First-principles data

Crystal; Space group; System; Method; Volume [Å³ per atom]
CuTaO3; R-3c; -; PW91; 11.3
WPtPd; Imm2; biaxially strained by -1.2% in the (001) plane; PET-OMAD-S (machine-learned potential); 14.5
PtNiCu6; P4/mmm; biaxially strained by +1.5% in the (001) plane; DFT (PBEsol); 11.7
titanium aluminide; Cmcm; -; PET-OMat-S (machine-learned potential); 16.6